{"formula": "Im-3m Li(111) on I4mm Pb2ZrTiO6(110) [perovskite (100)]", "xc": "r2SCAN+rVV10", "shortest interatomic distance across the interface [Å]": 1.80, "interface dipole potential step ΔV [eV]": 0.00}
{"formula": "I41/amd Mo2N(001) on Fm-3m HfO2(111)", "xc": "r2SCAN+rVV10", "shortest interatomic distance across the interface [Å]": 2.14, "interface dipole potential step ΔV [eV]": -0.10}
{"formula": "orthorhombic TaNi₃(010) deposited on stannite-type Cu₂CdGeTe₄(001)", "xc": "r2SCAN+rVV10", "shortest interatomic distance across the interface [Å]": 2.33, "interface dipole potential step ΔV [eV]": 0.24}
{"formula": "cubic CoSi(110) deposited on chalcopyrite CuAlTe₂(110)", "xc": "r2SCAN+rVV10", "shortest interatomic distance across the interface [Å]": 2.37, "interface dipole potential step ΔV [eV]": 0.34}
{"formula": "H-phase Ti₂AlN(0001) deposited on rhombohedral CaCO₃(0001)", "xc": "r2SCAN+rVV10", "shortest interatomic distance across the interface [Å]": 2.01, "interface dipole potential step ΔV [eV]": 3.25}
{"formula": "orthorhombic Ni₂Si(001) deposited on wolframite-type ZnWO₄(110)", "xc": "r2SCAN+rVV10", "shortest interatomic distance across the interface [Å]": 1.75, "interface dipole potential step ΔV [eV]": -1.03}
{"formula": "hexagonal Tc(10-11) deposited on tetragonal Cu₂CdSnS₄(103)", "xc": "r2SCAN+rVV10", "shortest interatomic distance across the interface [Å]": 2.30, "interface dipole potential step ΔV [eV]": -0.46}
{"formula": "hexagonal NiSb(10-10) deposited on rhombohedral LaAlO₃(11-20)", "xc": "r2SCAN+rVV10", "shortest interatomic distance across the interface [Å]": 2.19, "interface dipole potential step ΔV [eV]": 0.56}
{"formula": "face-centered cubic Ag(100) deposited on tetragonal PdS(001)", "xc": "r2SCAN+rVV10", "shortest interatomic distance across the interface [Å]": 2.52, "interface dipole potential step ΔV [eV]": -0.99}
{"formula": "tetragonal Ti₅Si₄(001) deposited on half-Heusler ThNiSn(100)", "xc": "r2SCAN+rVV10", "shortest interatomic distance across the interface [Å]": 2.33, "interface dipole potential step ΔV [eV]": -0.34}
{"formula": "hexagonal TaS₂(0001) deposited on orthorhombic ZnSb(001)", "xc": "r2SCAN+rVV10", "shortest interatomic distance across the interface [Å]": 2.33, "interface dipole potential step ΔV [eV]": 1.68}
{"formula": "cubic LuPd(110) deposited on SiO₂(100) (P4₁2₁2)", "xc": "r2SCAN+rVV10", "shortest interatomic distance across the interface [Å]": 2.11}
{"formula": "Fm-3m Ni(111) on P4/nmm LaCuOSe(101)", "xc": "r2SCAN+rVV10", "shortest interatomic distance across the interface [Å]": 1.93, "interface dipole potential step ΔV [eV]": 1.23}
{"formula": "bct In(001) deposited on γ-Ca₂GeO₄(100)", "xc": "r2SCAN+rVV10", "shortest interatomic distance across the interface [Å]": 2.33, "interface dipole potential step ΔV [eV]": 2.40}
{"formula": "Pa-3 PdSb2(110) on Pm-3m LaAlO3(110)", "xc": "r2SCAN+rVV10", "shortest interatomic distance across the interface [Å]": 2.12, "interface dipole potential step ΔV [eV]": 0.78}
{"formula": "cubic Co₂MnSi(110) deposited on cubic GaN(110)", "xc": "r2SCAN+rVV10", "shortest interatomic distance across the interface [Å]": 1.99, "interface dipole potential step ΔV [eV]": 0.05}